Computed values

rubidium hexafluoroarsenate [#148] (-0.8% [0001] uniaxial strain) was studied in DFT (PBE) (remark: doubtful), where its hole mass (harmonic mean over directions) equals 6.957 m_e.
Within PW91, LiAgCl2 [#31] is found to have a hole mass (harmonic mean over directions) of 1.931 m_e.
Within DFT (PBE), ScInN2 [#166] is found to have a hole mass (harmonic mean over directions) of 0.411 m_e.
Within GLLB-SC, lithium metaarsenate [#167] (+0.5% (0001) biaxial strain) (remark: doubtful) is found to have a hole mass (harmonic mean over directions) of 1.910 m_e.